tetragonal (P42/nmc) ZrO2 doped with 6.25 at.% Si (cation basis), polar-phase (001) in-plane lattice, ε∥ = -3%, this phase in its lowest-energy epitaxial orientation, single quasirandom Zr30Si2O64 supercell; r2SCAN+rVV10 (remark: the tetragonal cell is distorted, and is tetragonal only on average); Si effective coordination number 4.0; mean bond length of silicon atoms 1.660 Å; Zr effective coordination number 6.4; mean bond length of zirconium atoms 2.126 Å; O effective coordination number 3.0; mean bond length of oxygen atoms 2.068 Å
Si-doped monoclinic Hf0.5Zr0.5O2 (P21/c) with 6.25% of cation sites substituted, polar-phase (001) in-plane lattice, ε∥ = 0%, this phase in its lowest-energy epitaxial orientation, single quasirandom Hf15Zr15Si2O64 supercell; r2SCAN+rVV10 (remark: the monoclinic phase is strongly distorted); Si effective coordination number 4.6; mean bond length of silicon atoms 1.734 Å; Hf effective coordination number 6.5; mean bond length of hafnium atoms 2.110 Å; Zr effective coordination number 6.5; mean bond length of zirconium atoms 2.120 Å